Computed values

Co4IrNb (F-43m), neutral Nb monovacancy (V_Nb), 24-atom cell, from the pure elements | PBEsol | defect formation energy: 4.60 eV
GaY8Sb3Te4 (R-3m), neutral interstitial B atom (B_i), 32-atom cell, from the pure elements | PET-MAD-S 1.6 (machine-learned potential) | defect formation energy: 2.08 eV
Ba9In4N (P-1), neutral In vacancy, 28-atom cell, from the pure elements | HSE06 (remark: doubtful: it includes the strain energy of another functional's geometry) | defect formation energy: 0.89 eV
MgCs2I4 (I4/mmm), neutral Cs monovacancy (V_Cs), 35-atom cell, from the pure elements | PBEsol | defect formation energy: 4.19 eV
Al3CuAu2Hf3 (P31m), neutral Al monovacancy (V_Al), 27-atom cell, from the pure elements | r²SCAN-L (remark: doubtful: it includes the strain energy of another functional's geometry) | defect formation energy: 2.14 eV
Ga5CoIr6 (Immm), neutral Ga monovacancy (V_Ga) (site 3 of 3), 24-atom cell, from the pure elements | OFR2 (remark: doubtful: it includes the strain energy of another functional's geometry) | defect formation energy: 1.91 eV
CuSc2Y (Cmcm), neutral Sc-on-Y antisite defect (Sc_Y), 32-atom cell, from the pure elements | rMS-RPBEl (remark: doubtful: it includes the strain energy of another functional's geometry) | defect formation energy: 0.09 eV
ordered Mg0.2Hg0.8S0.2Te0.8 (Imm2), neutral S monovacancy (V_S), 50-atom cell, from the pure elements | r²SCAN+D4 | defect formation energy: 1.84 eV
Y8CSe3S4 (R-3m), neutral Y self-interstitial (Y_i), 32-atom cell, from the pure elements | PET-OMat-S (machine-learned potential) | defect formation energy: 4.57 eV
ordered Zr0.2Ti0.8Fe (P4/mmm), neutral Zr monovacancy (V_Zr), 40-atom cell, from the pure elements | HSE06 (remark: doubtful: it includes the strain energy of another functional's geometry) | defect formation energy: 3.72 eV
PtBa3As4 (Immm), neutral Ba monovacancy (V_Ba) (8-fold site), 40-atom cell, from the pure elements | HSE06 (remark: doubtful: it includes the strain energy of another functional's geometry) | defect formation energy: 3.75 eV
Cu2Sr3Ge3 (Cmcm), neutral Ge self-interstitial (Ge_i), 32-atom cell, from the pure elements | PBEsol (remark: doubtful: it relaxed to a cell whose proportions differ from the given one's by over 8%) | defect formation energy: 0.15 eV
PtPdGe (P31m), neutral Pt-on-Ge antisite defect (Pt_Ge) (next to 3 Pd and 6 Pt), 27-atom cell, from the pure elements | PBEsol | defect formation energy: 3.28 eV
HfZr4TiSi4 (P4/m), neutral Ti-on-Zr antisite, 30-atom cell, from the pure elements | r2SCAN | defect formation energy: 0.54 eV
NiCo2ScC (P4/mmm), neutral C-on-Ni antisite defect (C_Ni), 30-atom cell, from the pure elements | LDA (remark: doubtful: it includes the strain energy of another functional's geometry) | defect formation energy: 1.64 eV
IrWNb6 (Amm2), neutral interstitial H atom (H_i), 32-atom cell, from the pure elements | PBEsol | defect formation energy: -0.18 eV